Calculations on a Zn atom (with a share of the trapped electrons; neighbours O at 1.92, 1.93 and 2.37 Å; nearest metal Ga at 2.41 Å; 1.9 Å from the defect) at an O vacancy (charge 0; the missing O was bonded to 2 Ga and 1 Zn; nearest metals Ga at 1.7 Å, Ga at 1.8 Å, Zn at 1.9 Å, Zn at 2.9 Å and Zn at 3.6 Å) in amorphous InGaZnO4 of low density (5.24 g/cm³) with r²SCAN (remark: such values missed their lab check; a learned potential made the glass) yield a ⁶⁷Zn NMR quadrupolar coupling parameter C_Q of 32.9 MHz and an EFG tensor asymmetry of 0.25.
Calculations on H2 adsorbed on NH2/NH-terminated a-Si3N4 (4.3 and 4.3 groups/nm², respectively) following N–H* + MoOF4(g) → N–MoOF3* + HF(g) (1.16 nm² cell) with transition-state theory on HSE06-D3(BJ)//r2SCAN+rVV10 (remark: not checked against measurements; one patch of a glass that a learned potential made; the slab has a lower form) yield a log10 of the rate coefficient for molecular desorption in s⁻¹ at 150 °C of 12.8, a log10 of the rate coefficient for molecular desorption in s⁻¹ at 250 °C of 12.8, a log10 of the rate coefficient for molecular desorption in s⁻¹ at 350 °C of 12.9 and a log10 of the rate coefficient for molecular desorption in s⁻¹ at 450 °C of 12.8.
With GGA-PBEsol, we obtain for Mg5In2 (Ibam) (r2SCAN structure, axes c < a < b) an average carrier speed at the Fermi level of 8.76 ×10⁵ m/s.
With GGA-PBEsol, we obtain for a 2-atom Sn cluster on bare AlN(10-10) (lowest form found, unreacted with the surface) (remark: the same calculation in r2SCAN+rVV10 missed its lab check) a binding energy per atom relative to isolated adatoms (positive = bound) of 0.24 eV and an energy to remove one atom from the cluster as an isolated adatom of 0.47 eV.
With PBEsol + Landauer transport, we obtain for the Σ33 (225)[1-10] symmetric tilt grain boundary in fcc Cu (remark: the same calculation in r2SCAN missed its lab check; may include another fault beside the boundary; a lower structure may exist; may depend on the cell's size; the boundary changed form in its last relaxation) a RA of 0.103 fΩ m², a mean electron reflectance of 10.4 % and a G/A (Landauer) of 1.016 ×10¹⁵ S/m².
With GGA-PBEsol, we obtain for an ordered substitutional alloy with B occupying 1/16 of the Ge sites in Ge (Fd-3m) (neutral Ge15B cell of symmetry F-43m, in tension along [111], other stresses relaxed) (remark: not checked against measurements; earlier instabilities weren't tested) an ideal tensile strength σ_ideal at the first Cauchy stress maximum of 14.0 GPa, a critical engineering strain εc at peak tensile stress of 16.1 % and an ideal tensile strength change (σ_alloy − σ_host)/σ_host of 3.2 %.
With LDA, we obtain for wurtzite GaN with Er on 33.3% of the cation sites (stress-free, one quasi-random Ga32Er16N48 cell, uniform polarization reversal through the layered hexagonal structure) (remark: the same calculation in r2SCAN+rVV10 missed its lab check; real films switch at far lower fields) a forward-switching intrinsic Ec, from the steepest gradient of the energy–polarization path of 22.0 MV/cm and an intrinsic Ec from the steepest slope of the path (backward) of 22.2 MV/cm.
With PBE0-D3(BJ), we obtain for gaseous [AlMe2(NEt2)]2 a dipole moment of 0.99 D, an E(HOMO) of -6.94 eV, a computed HOMO–LUMO gap of 6.61 eV, a zero-point vibrational energy of 1119.0 kJ/mol, a standard-state entropy at 298 K of 669 J/(mol K) and a harmonic wavenumber of the strongest infrared band of 708 cm^-1.
With rev-vdW-DF2, we obtain for MoO(NH)(OH)* + H* → MoO(NH)* + H2O* on the Mo/N-terminated β-Mo2N(001) surface (remark: this method missed its lab check) a transition-state energy relative to the separately adsorbed reactants of 1.32 eV.
With r²SCAN, we obtain for a Ga atom (bonded to 5 O; 3.26 Å from the defect) at interstitial H (charge +1; as a hydroxyl; nearest metals In at 2.5 Å, In at 2.7 Å, Zn at 2.8 Å, In at 2.9 Å and In at 3.0 Å) in non-crystalline In–Ga–Zn oxide with [In]:[Ga]:[Zn] = 5:1:3 (remark: not checked against measurements; a learned potential made the glass; without the cell's charged background, about 0.2 eV higher per unit of positive charge; with the core hole its sign may differ) a Ga 1s BE shift (initial state only) vs. mean Ga BE of the defect-free film of 0.23 eV and a Ga 1s binding energy shift without final-state effects, relative to the same atom in the absence of the defect of 0.02 eV.
Calculations on gaseous BMe3(SMe2) with PBE0-D3(BJ) yield a distance from the central B to the ligand C atom of 1.613 Å, a distance from the central B to the ligand S atom of 2.051 Å, an intrinsic atomic orbital charge on the central B of 0.09 e and a net Bader charge on the B center of 1.88 e.
With r2SCAN+rVV10, we obtain for Al(NMe2)3 adsorbed on hydroxylated α-Al2O3(0001), with 15.3 bridging OH per nm² (coverage 0.73 per nm², intact) (remark: not checked against measurements; counts from the monomer, though the vapour can be largely dimers) an adsorption energy E_ads (negative = exothermic) of -1.91 eV.
Calculations on the reaction CH4* → CH3* + H* on Al-terminated Al3Ta(110) with rev-vdW-DF2 (remark: this method missed its lab check) yield a barrier height from the adsorbed reactant to the transition state of 1.68 eV and a transition-state energy relative to the gas-phase reactant of 1.54 eV.
Calculations on the point defect Al_{C} in cubic diamond (C) (in its lowest form at each charge) with HSE yield a (0/-) thermodynamic transition level above the valence band edge of 0.90 eV, a pressure coefficient of the (0/-1) charge transition level with respect to the valence band edge of 0 meV/GPa and a pressure coefficient of the energy separation from the (0/-1) level up to the CBM of 5 meV/GPa.
With RPBE//rev-vdW-DF2, we obtain for CHCHO on Mo(321) (remark: the same calculation in rev-vdW-DF2 missed its lab check) a formation energy w.r.t. CH4(g) + H2O(g) + H2(g) of 1.73 eV.
With PBE0-D3(BJ)//ωB97X-D3(BJ), we obtain for the gas-phase dissociative ionization e⁻ + TaOF → TaO⁺ + F + 2 e⁻ (remark: not checked against measurements) a reaction threshold energy from thermochemistry at 0 K of 13.74 eV.
With ωB97X-D3(BJ), we obtain for gaseous PCl5⁻ (doublet, anion of: phosphorus pentachloride) a zero-point vibrational energy (ZPVE) of 0.192 eV, a min. harmonic vib. freq. of 82 cm^-1 and a highest vibrational frequency in the harmonic approximation of 519 cm^-1.
Calculations on the etch step (*Si)2(*SiH)GeF + HF(g) + H2O(g) → (*Si)2GeF2 + *SiH2 + H2O(g) (HF breaking the Ge-Si dimer bond, with H2O as the proton's relay) on Si0.5Ge0.5(100)-(2×1), with one H on each dimer atom (at a site where one Ge atom starts bonded to F at 1.76, Si at 2.40, Si at 2.41, Si at 2.45 Å, 1.22 nm² cell) with transition-state theory on rev-vdW-DF2//r2SCAN+rVV10 (remark: r2SCAN+rVV10 missed its lab check on barriers; one random arrangement of the alloy) yield a log10(k/s⁻¹) from the adsorbed state at 25 °C of -11.6, a log10(k/s⁻¹) from the adsorbed state at 250 °C of -1.6 and a log10(k/s⁻¹) from the adsorbed state at 600 °C of 3.6.
Calculations on NiSi (Pnma) (MnP-type structure, axes b < a < c, in compression along [010], other stresses relaxed) with r²SCAN yield an energy increase ΔE over the unstrained state at 6% compressive strain of 9.3 meV atom⁻¹.
With GGA-PBEsol, we obtain for the band of the S-H stretch of SH bonded to three Zn (2 modes per cell) on zincblende ZnS(110) surface with one H2S adsorbed per surface Zn atom and 1/3 of the molecules dissociated to SH + H (1.2 nm² cell) (remark: not checked against measurements) an infrared intensity I⊥ (per cell, field perpendicular to the surface plane) of 7.6 km/mol.
With TASK on r2SCAN geometries, we obtain for crystalline germanium (Fd-3m) with 6.8×10²⁰ cm⁻³ of carbon impurities occupying 1.56% of the lattice sites (periodic array of neutral dopants, at the undoped r2SCAN lattice, no spin-orbit coupling, conduction band edge taken at L) (remark: not checked against measurements) a doping-induced shift of the lowest level of the split conduction band edge of -0.646 eV, an unfolding weight of the lowest-energy CBM sublevel of 10 %, a shift with doping of the next-to-lowest level of the split conduction band minimum (CBM) of -0.050 eV, a spectral weight of the second-lowest CBM-derived level of 70 %, a doping-induced conduction band edge shift ΔEc for the third split level from the bottom of 0.012 eV and a spectral weight of the third-lowest level into which the conduction band edge splits of 13 %.
With r2SCAN with HSE06 band edges, we obtain for the point defect Mo_{i} in cubic SrTiO3 (remark: a lower state may be missing; an unsure finite-size correction) a no-phonon line energy for hole trapping by the defect in charge state +5 of 1.67 eV, a relaxation energy for hole capture in charge state +5 of 0.56 eV, an average phonon energy ⟨ħω⟩ for hole trapping at a defect of charge +5 of 63 meV, a lower bound on the HR factor for hole capture at charge +5 of 9.0, a classical activation barrier to radiationless hole capture at a centre of charge +5 of 0.55 eV and an emission linewidth at 300 K for hole capture by the +5 charge state of 0.48 eV.
With r²SCAN, we obtain for an O atom (bonded to 1 In, 1 Ga and 1 Zn; 3.62 Å from the defect) at interstitial H (charge -1; as a hydroxyl; nearest metals Ga at 2.4 Å, Zn at 2.6 Å, In at 2.7 Å, In at 2.7 Å and Zn at 3.0 Å) in non-crystalline In–Ga–Zn oxide with [In]:[Ga]:[Zn] = 1:3:6 (remark: not checked against measurements; a learned potential made the glass; metals trap two of the electrons, and in HSE06 such forms are almost never as stable as charge +1; without the cell's charged background, about 0.2 eV higher per unit of positive charge; with the core hole its sign may differ) an O 1s BE shift (initial state only) vs. mean O BE of the defect-free film of -0.17 eV and an O 1s binding energy shift without final-state effects, relative to the same atom in the absence of the defect of 0.07 eV.
Calculations on gaseous AlBr2I (name: dibromoiodoaluminium) with PBE0-D3(BJ)//ωB97X-D3(BJ) (remark: not checked against measurements) yield an EA (vertical) of 0.43 eV, an AEA of 1.71 eV and a vertical electron detachment energy of the anion of 2.74 eV.
With rev-vdW-DF2, we obtain for RuH2(PF3) on Al-precovered (7.4 nm⁻²), Al-terminated RuAl(100) (1.07 nm² cell) (remark: this method missed its lab check on clean surfaces) a ΔE_form (ref. Ru(s), HF(g), PH3(g), H2(g)) of -4.11 eV and a ΔE_ads relative to the clean surface (positive = weaker adsorption) of -0.72 eV.
With r2SCAN+rVV10, we obtain for tetrakis(dimethylamido)zirconium adsorbed on hydroxylated monoclinic ZrO2(-111), with 4.5 bridging OH per nm² (1.33 nm² cell) (remark: includes a rearrangement of the surface) a supercell dipole moment change due to adsorption, positive when the positive end points to the vacuum of 0.26 e Å, a ZPE correction to the adsorption energy of 0.22 eV and a harmonic adsorption entropy at 250 °C and 1 bar of -337 J/(mol K).
Calculations on near-interfacial O_i defect in an a-HfO2/a-InGaZn4O7 stack (1.9 Å into the amorphous HfO2 from interface 1, bonded to 2 Hf + 1 O at charge +2, bonded to 4 Hf at charge -2) with r²SCAN (remark: one site in one model; the same calculation in HSE06 missed its lab check) yield an effective Hubbard correlation energy U of the defect at charge 0 of 0.78 eV and an effective Hubbard correlation energy U of the defect at charge -1 of -0.40 eV.
Calculations on the reaction [CHO2]* + Ru(EtCp)2 → EtCp* + [CHO2]Ru(EtCp) (Ru(EtCp)2 = bis(ethylcyclopentadienyl)ruthenium) at a full inhibitor layer of HCOOH (bound by HCOOH + OH* → CHO2* + H2O; 1.4 per nm²) on methylated a-SiO2 (SiOCH model) with 2.8 Si-CH3 and 1.4 OH per nm² (1.45 nm² cell) with optB88-vdW//r2SCAN+rVV10 (remark: not checked against measurements; from a constrained structure, not a true saddle; one patch of a glass that a learned potential made; the slab may have a lower form) yield a transition-state energy relative to the separated reactants of 2.37 eV and an activation barrier from the adsorbed state of 3.28 eV.
Calculations on the aqueous equilibrium [Sn(OH)6]²⁻ + C2H4O2 ⇌ [Sn(C2H3O2)(OH)5]²⁻ + H2O (ligand, in any protonation state: acetate) with ωB97M-V/SMD//B3LYP-D4 with no outer waters (remark: not checked against measurements, and ωB97M-V/SMD's mean absolute error on binding constants is 8.1 log units) yield a log10 equilibrium constant (25 °C) of 5.5 and a standard Gibbs energy of reaction (ΔrG°) at 25 °C of -31.2 kJ/mol.
Calculations on gaseous BF3(PMe3) (name: trifluoro(trimethylphosphine)boron) with ωB97M-V//ωB97X-D3(BJ) yield a contribution of phosphorus 3p atomic orbitals to the molecular orbital that loses an electron on vertical ionization of 38 %, a contribution of fluorine 2p atomic orbitals to the molecular orbital that loses an electron on vertical ionization of 30 %, a contribution of carbon 2p atomic orbitals to the molecular orbital that loses an electron on vertical ionization of 10 %, a contribution of hydrogen 1s atomic orbitals to the molecular orbital that loses an electron on vertical ionization of 7 %, a contribution of phosphorus 3s atomic orbitals to the molecular orbital that loses an electron on vertical ionization of 5 % and an RMS radius of the vertically ionized orbital of 1.9 Å.
With HSE06 on r2SCAN geometries, we obtain for an O atom (bonded to 3 In and 1 Zn; 3.48 Å from the defect) at an O vacancy holding one H (charge +1; as H on metal; the missing O was bonded to 3 In; nearest metals In at 2.1 Å, In at 2.1 Å, In at 2.6 Å, In at 3.3 Å and Zn at 3.5 Å) in amorphous In-Ga-Zn oxide (In:Ga:Zn = 2:1:2) (remark: such values missed their lab check; a learned potential made the glass) a C_Q(¹⁷O) of -3.12 MHz.
With GGA-PBEsol, we obtain for layered hexagonal (held flat) ZnO (clamped to the wurtzite phase's (0001) plane at +1% biaxial strain) (remark: the same calculation in HSE06 missed its lab check) a computed VBM–CBM gap of 0.95 eV.